DFT results

Crystal, System, Theory, Remark, avg. bond distance for Ge [Å], Effective co-ordination number of germanium, avg. bond distance for Ti [Å], Effective co-ordination number of titanium
α-PbO2-type TiO2 supercell (8 formula units) containing 5 Ge on the Ti sublattice, "one quasi-random cell, stress-free, space group P1", r2SCAN+rVV10, not checked against measurements; the α-PbO2-type cell's phonons weren't tested, 1.899, 5.9, 1.936, 5.7